First-principles data

TlY2CuSe4 (R3m), element: Cu, temperature: 600, vacancies: 0 | PET-MAD, by classical dynamics (remark: an upper limit) | log10 D*(Cu) at 600 K (value or upper limit, perfect crystal, universal-potential MD) -5.94 cm²/s | log₁₀ σ_ion of Cu (value or upper limit, 600 K, perfect crystal, uMLIP-MD) -1.78 S/cm
tetragonal LiBa₂MgSi₂ (P4̄m2, tetragonal) | GGA-PBE | ΔHf -0.33 eV per atom
trigonal Cd₃I₂(011̄1) surface (P3̄m1, trigonal) | r2SCAN+rVV10 | VBM depth below vacuum 5.26 eV
GaAs:Zn ([Zn] = 10^18.93 cm⁻³, growth temperature 750 °C, anion share 0.5) | HSE (33% exact exchange) defect energies in mass action | log₁₀ of the free-hole density nh in cm⁻³ 18.93 | base-10 logarithm of the compensating charge per cubic centimeter 13.47 | supersaturation in energy terms -0.381 eV
monoclinic Li₂PdF₄ (P2₁/c, monoclinic), H interstitial defect (Hᵢ) | the study of a defect (r2SCAN+rVV10, against HSE06's band edges) | mid-gap defect formation energy in the most favourable chemical-potential limit 2.02 eV
hexagonal CaAlSi (P6₃/mmc, hexagonal) | r²SCAN | cell volume per atom 22.3 Å3/atom
LaAu2 (Imma), no spin | r2SCAN+rVV10 | cell volume per atom 23.5 Å3/atom
cubic UNi₄In (F4̄3m, cubic) | r²SCAN | cell volume per atom 14.3 Å3/atom
diamond NV⁻ (3 side Si atoms, strain ε = (+0.8, +0.8, 0)%, ¹³C abundance 0.7%, ²⁹Si abundance 10%) | r2SCAN hyperfine tensors in a cluster-correlation expansion | T2,Ramsey 2.30 µs | Hahn-echo decay time 1.42 ms
orthorhombic BaNiSi(101) surface (Pnma, orthorhombic), no spin | r²SCAN | vacuum work function 1.83 eV
orthorhombic CaSc₂Se₄ (Pnma, orthorhombic) | r2SCAN+rVV10 | magnetic moment 0.00 μB per atom
K2Mg(CO3)2 (R-3m) | HSE06+D3 | calculated band gap Eg 6.25 eV